DFT results

We ran DD-r2SCANH with spin-orbit coupling on P₂Te₄O₁₃ (#14) and found that its excess of the least direct gap over the band gap by DD-r2SCANH is 0.00 eV.
When the (130) face of orthorhombic nickel orthoarsenate is calculated with r2SCAN+U (remark: with the H2O split), the adsorption energy of H2O on a metal or metalloid ion is -2.39 eV.
When SnGe₄Te₄Se (#160) is calculated with HSE06+D3, the calculated band gap is 0.66 eV.
We ran r2SCAN+U on Mg2As2O7 (C2) and found that its magnetic moment is 0.00 μB/atom.
We ran r2SCAN on the (010) face of Zn₃MgO₄ (#8) (remark: on (010), C next to Mg, H to O) and found that its barrier to splitting adsorbed CH4 in r2SCAN is 1.24 eV, its barrier to splitting gaseous CH4 in r2SCAN is 0.923 eV, its energy of CH4's fragments side by side in r2SCAN is 0.79 eV and its transition-state energy for splitting CH4 in r2SCAN is 0.92 eV.
When Sc₂YS₃ (#164) is calculated with r2SCAN, the surface energy of the lowest termination of the easiest face is 0.59 J/m² and the work function of the lowest termination of the easiest face is 2.60 eV.
We ran r2SCAN+rVV10 on Pd4PbGeAs2 (Pm) and found that its volume is 17.8 Å³/atom.
We ran r2SCAN+U on lithium nickel borate (#15) and found that its calculated band gap is 3.27 eV.
When In₃Mg₂Dy (#65) is calculated with r2SCAN (remark: 4f moments left out), the magnetic moment is 0.00 μB/atom.
We ran PBEsol on Cu8Sn (I4/mmm) and found that its formation energy is 0.02 eV/atom.
We ran r2SCAN+rVV10 on interstitial F in TlTb5Te4 (I4/m) (remark: 4f moments left out) and found that its binding energy of one added F atom is 4.02 eV, its volume that one added F atom takes up is 8.6 Å³ and its change of the cell's net moment with one F atom added is 0.00 μB.
When ScPtAl2 (Cmcm) is calculated with r2SCAN, the volume is 17.3 Å³/atom.